Calculated properties

- Hf2TlC MAX phase, Ag-on-Tl substitution (Ag(Tl)), 1 in 8: DFT-HSE06 density of states within about 0.4 eV of the Fermi level 0.297 states/eV per atom